First-principles data

At the DFT (PBEsol) level, Mg$_{2}$Cd$_{4}$Se$_{5}$Te (space group P3m1, #156) (remark: doubtful: the gap is so narrow that the bands may be inverted) shows an orientationally averaged effective hole mass (harmonic average) of 0.268 mₑ.

According to DFT (PBEsol), Cd$_{3}$Be$_{3}$S$_{2}$Se$_{4}$ (space group P3m1, #156) has a θ$_{D}$^el of 270.6 K.